[r2SCAN+rVV10] thorium monoarsenide (Fm-3m): net magnetization = 0.00 μB/atom
[r2SCAN+rVV10] HgCdZn2Te4 (I-42m): bulk modulus K = 47 GPa
[r2SCAN] BaHgGe2O6 (P-1): ΔE vs. competing phases = 37 meV atom⁻¹, cohesion energy = 4.59 eV per atom
[r2SCAN] NbCrCo2 (P4/mmm): crystallographic density Dx = 8.14 g/cm3, ΔE vs. competing phases = 96 meV atom⁻¹, cohesion energy = 4.81 eV per atom, DOS at EF = 0.62 per eV per atom